DFT results

| compound | space group | system | functional | remark | defect formation energy at mid-gap [eV] |
|---|---|---|---|---|---|
| scheelite-type calcium selenate | - | oxygen monovacancy, at the chemical potentials of the host's decomposition phases | r2SCAN with HSE06 band edges | further charges may be stable | 0.60 |
| defect chalcopyrite ZnGa2S4 | I-4 | F on S's site, in the growth that favours it most | r2SCAN with HSE06 band edges | - | 1.10 |